When free carriers (electrons) in tetragonal sodium octafluoroprotactinate(V) [I4/mmm] is calculated with r2SCAN + spin-orbit coupling (remark: The electrons are so heavy that they may hop rather than move in bands, which the calculation assumes), the Seebeck coefficient at 900 K and a carrier concentration of 1e+18 cm⁻³ is -870 μV K⁻¹, the Seebeck coefficient at 900 K and a carrier concentration of 1e+19 cm⁻³ is -672 μV K⁻¹, the Seebeck coefficient at 900 K and a carrier concentration of 1e+20 cm⁻³ is -473 μV K⁻¹ and the Seebeck coefficient at 900 K and a carrier concentration of 1e+21 cm⁻³ is -272 μV K⁻¹.
We ran r2SCAN + spin-orbit coupling on holes in In2SnSe [I-42d] (remark: The undoped crystal's own electrons and holes change the coefficient by 10 μV/K or more up to 10¹⁹ per cm³ at 300 K, up to 10²⁰ at 600 K and up to 10²⁰ at 900 K, and the second set's often at heavier doping and lower temperature too. Those values, of which some even have their sign reversed, hang on the gap, and on giving electrons and holes the same relaxation time. r2SCAN can close a real gap) and found that its Seebeck coefficient at 900 K and a carrier concentration of 1e+18 cm⁻³ is -63 μV K⁻¹, its Seebeck coefficient at 900 K and a carrier concentration of 1e+19 cm⁻³ is -34 μV K⁻¹, its Seebeck coefficient at 900 K and a carrier concentration of 1e+20 cm⁻³ is 186 μV K⁻¹ and its Seebeck coefficient at 900 K and a carrier concentration of 1e+21 cm⁻³ is 152 μV K⁻¹.
We ran HSE06 + spin-orbit coupling on p-type carriers in monoclinic Zn2Ge3O8 [C2/m] and found that its Seebeck coefficient at 900 K and a carrier concentration of 1e+18 cm⁻³ is 772 μV K⁻¹, its Seebeck coefficient at 900 K and a carrier concentration of 1e+19 cm⁻³ is 574 μV K⁻¹, its Seebeck coefficient at 900 K and a carrier concentration of 1e+20 cm⁻³ is 376 μV K⁻¹ and its Seebeck coefficient at 900 K and a carrier concentration of 1e+21 cm⁻³ is 184 μV K⁻¹.
We ran HSE06 + spin-orbit coupling on free carriers (electrons) in tetragonal SrAgSF [P4/nmm] and found that its Seebeck coefficient at 900 K and a carrier concentration of 1e+18 cm⁻³ is -517 μV K⁻¹, its Seebeck coefficient at 900 K and a carrier concentration of 1e+19 cm⁻³ is -321 μV K⁻¹ and its Seebeck coefficient at 900 K and a carrier concentration of 1e+20 cm⁻³ is -144 μV K⁻¹.